Computed values

[hybrid DFT (HSE06)] m-zirconium dioxide, Si_{Zr}-F_{i} associate (remark: Si_Zr–F_i can rearrange into a lower defect): defect magnetic moment μ in the q = -1 state = 0 μB